Density, by material and method

marcasite-type OsP2 (Pnnm)
- calculated, DFT (PBEsol): 9.591 g/cm³
- calculated, DFT (PBE): 9.331 g/cm³
- calculated, r2SCAN meta-GGA: 9.44 g/cm³
- measured: 9.541 g/cm³ (x-ray)

Ge2InSbTe5 (P-3m1)
- calculated, rev-vdW-DF2: 6.295 g/cm³
- measured: 6.4356 g/cm³ (trigonal, X-ray density from lattice parameters)

Pd5Al3 (Pbam)
- calculated, DFT (PBEsol): 9.016 g/cm³
- calculated, r2SCAN meta-GGA: 8.91 g/cm³
- measured: 9.073 g/cm³ (X-ray)

NaCl-type USb
- calculated, DFT (PBEsol): 10.57 g/cm³
- measured: 9.98 g/cm³ (NaCl type)

L12 UAl3
- calculated, DFT (PBE): 6.79 g/cm³
- calculated, r2SCAN meta-GGA: 6.72 g/cm³
- calculated, DFT (PBEsol): 7.023 g/cm³
- measured: 6.7 g/cm³ (293 K)

o′-P2O5 (Pnma)
- calculated, r²SCAN+rVV10: 2.77 g/cm³
- measured: 2720 kg/m³, or 2.72 g/cm³ (layer form)
- measured: 2.89 g/cm³ (O′ (orthorhombic))
- measured: 2.93 g/cm³ (orthorhombic)

C15 HfW2 (Fd-3m)
- calculated, r2SCAN meta-GGA: 16.61 g/cm³
- calculated, DFT (PBE): 16.4 g/cm³
- calculated, DFT (PBEsol): 16.91 g/cm³
- measured: 17.03 g/cm³ (Cu2Mg type)
- measured: 16.8 g/cm³ (approximate)

alpha-ZrNI (Pmmn)
- calculated, r2SCAN meta-GGA: 5.09 g/cm³
- calculated, rev-vdW-DF2: 5.29 g/cm³
- calculated, vdW-DF3-opt2: 5.34 g/cm³
- measured: 5.31 g/cm³ (FeOCl type, X-ray density, X-ray powder diffraction)

Ba3GeS5 (Pnma)
- calculated, r²SCAN+rVV10: 4.34 g/cm³
- measured: 4.329 g/cm³ (orthorhombic, single crystal, calculated from lattice parameters, X-ray)

BaLu2S4 (Pnma)
- calculated, r2SCAN meta-GGA: 5.93 g/cm³
- calculated, r²SCAN+rVV10: 5.98 g/cm³
- calculated, HSE06 hybrid DFT: 5.9 g/cm³
- measured: 5.99 g/cm³ (CaFe2O4 type, X-ray density)

NiPdGe (P4/nmm)
- calculated, DFT (PBEsol): 9.883 g/cm³
- calculated, r2SCAN meta-GGA: 9.75 g/cm³
- calculated, DFT (PBE): 9.459 g/cm³
- measured: 9.74 g/cm³ (PbFCl type, X-ray density, X-ray diffraction)

magnetite (Fe3O4) (Fd-3m)
- calculated, HSE06 hybrid DFT: 5.16 g/cm³
- calculated, DFT (PBEsol): 5.43 g/cm³
- calculated, r2SCAN meta-GGA: 5.28 g/cm³
- measured: 5.17 g/cm³ (magnetite, specific gravity)
- measured: 5.2 g/cm³ (293 K)

monazite-type ThSiO4
- calculated, r2SCAN meta-GGA: 7.21 g/cm³
- calculated, r²SCAN+rVV10: 7.28 g/cm³
- calculated, HSE06 hybrid DFT: 7.25 g/cm³
- measured: 7.18 g/cm³ (huttonite, synthetic, X-ray density)
- measured: 7.1 g/cm³ (huttonite (monazite group), natural mineral)
- measured: 7.2 g/cm³ (β, monazite type (huttonite), synthetic, from α-ThSiO4 at 1400 C)

Ti5Si4 (P41212)
- calculated, r2SCAN meta-GGA: 4.3 g/cm³
- calculated, DFT (PBEsol): 4.38 g/cm³
- measured: 4.25 g/cm³ (tetragonal)

alpha-CoSO4
- calculated, DFT (PBE): 3.686 g/cm³
- calculated, DFT (PBEsol): 3.927 g/cm³
- calculated, r2SCAN meta-GGA: 3.87 g/cm³
- measured: 3.86 g/cm³ (α, 298 K, crystallographic)
- measured: 3.87 g/cm³ (low-temperature orthorhombic, NiSO4 type, powder, 298 K)

A15 V3Si
- calculated, DFT (PBEsol): 5.971 g/cm³
- calculated, DFT (PBE): 5.778 g/cm³
- calculated, r2SCAN meta-GGA: 5.87 g/cm³
- measured: 5.67 g/cm³ (X-ray)
- measured: 5.7 g/cm³ (298 K)